{"formula": "BaSnGe4", "sg": "P6/mmm", "xc": "r²SCAN", "width of the hyperbolic range of photon energy [eV]": 1.17, "chroma C*": 1, "lightness L*": 87, "redness a*": 1, "yellowness b*": 1, "least plasma energy over polarisations [eV]": 2.91}
{"formula": "Mg3SnO", "sg": "Pm-3m", "xc": "r²SCAN+rVV10", "volume [Å³/atom]": 16.3}